1. carbon dioxide (Pbcn, no. 60), at 4 gigapascals: HISS computed energy gap 9.63 eV
2. CdScAu (P-62m), on the lattice of MgScAu: LDA computed energy gap 0.00 eV
3. PtNi$_{3}$Cu$_{3}$Al (R3m, no. 160): HSE06 computed energy gap 0.00 eV
4. CoAsS (Pmn21), started as P21: HSEsol computed energy gap 0.66 eV; vs measured: CoAsS (cobaltite, Pca21): band gap 0.75 eV (298 K)
5. KFeSe$_{3}$ (R$\bar{3}$m, no. 166): PBEsol computed energy gap 0.00 eV
6. GaBN$_{2}$ (P$\bar{6}$m2, no. 187): QSGW computed energy gap 3.65 eV
7. Cr3Pt13 (Amm2), on the lattice of Cr3Ir13: PBEsol computed energy gap 0.00 eV
8. BaCrS$_{2}$ (P4/nmm, no. 129), -3% equibiaxial strain in (001): WC computed energy gap 0.00 eV
9. β-acetonitrile (C$_{2}$H$_{3}$N) (Cmc2$_{1}$, no. 36), at 4 gigapascals: PBEsol+D3(BJ) computed energy gap 5.74 eV
10. CaIn2O4 (R-3m), on the lattice of SrIn2O4: r²SCAN+rVV10 computed energy gap 1.05 eV; vs measured: unstrained CaIn2O4 (Pnma): band gap 3.2 eV (powder, approximate, RuO2-loaded photocatalyst)
11. AgNCO (P2$_{1}$/m, no. 11), at 4.5 gigapascals: evGW@r²SCAN computed energy gap 5.72 eV
12. Fe2IrZn (Cmmm), spins up-up-down: HSE06 computed energy gap 0.00 eV
13. Ni$_{4}$BSi (P4/mmm, no. 123): PBEsol computed energy gap 0.00 eV
14. In$_{3}$GaAl$_{2}$As$_{6}$ (Cm, no. 8): r²SCANh computed energy gap 1.29 eV
15. Nb4W2Si3Ge (Immm): HISS computed energy gap 0.00 eV
16. ilmenite-type zinc metasilicate (R$\bar{3}$, no. 148): HSE06 computed energy gap 5.89 eV